Computed values

| Crystal | Space group | Theory | V/N [Å^3/atom] |
|---|---|---|---|
| WIr₄ | I4/m | DFT (r2SCAN) | 15 |